Simulation summary

reaction acac* + HI* → Hacac* + I* on Ni(111), Hacac: acetylacetone (enol), acac: acetylacetonate by rev-vdW-DF2 → d(I–H) at the transition state for the bond being cleaved 1.71 Å, r(O···H) of the newly forming bond in the transition structure 4.39 Å, ν‡ (magnitude of the imaginary frequency, fixed slab) 40 cm⁻¹, net Bader charge of the adsorbate at the transition state -0.93 e, change in forward activation energy on including zero-point energy -0.03 eV
reaction hfac* + HI* → Hhfac* + I* on Ru(0001), Hhfac: hexafluoroacetylacetone (enol), hfac: hexafluoroacetylacetonate by rev-vdW-DF2 → d(I–H) at the transition state for the bond being cleaved 1.70 Å, r(O···H) of the newly forming bond in the transition structure 2.06 Å, ν‡ (magnitude of the imaginary frequency, fixed slab) 38 cm⁻¹, net Bader charge of the adsorbate at the transition state -1.27 e, change in forward activation energy on including zero-point energy 0.00 eV
the reaction acac* + HI* → Hacac* + I* on Mo(110), Hacac: acetylacetone (enol), acac: acetylacetonate by rev-vdW-DF2 → d(I–H) at the transition state for the bond being cleaved 1.74 Å, r(O···H) of the newly forming bond in the transition structure 1.82 Å, ν‡ (magnitude of the imaginary frequency, fixed slab) 167 cm⁻¹, net Bader charge of the adsorbate at the transition state -1.71 e, change in forward activation energy on including zero-point energy -0.01 eV
reaction between surface-bound HI and O that leaves OH and I adsorbed on a δ-Ni2Si(100) surface terminated by nickel (Miller indices for b < a < c) by rev-vdW-DF2 → d(I–H) at the transition state for the bond being cleaved 1.64 Å, r(H···O) of the newly forming bond in the transition structure 4.79 Å, ν‡ (magnitude of the imaginary frequency, fixed slab) 82 cm⁻¹, net Bader charge of the adsorbate at the transition state -1.16 e, change in forward activation energy on including zero-point energy 0.00 eV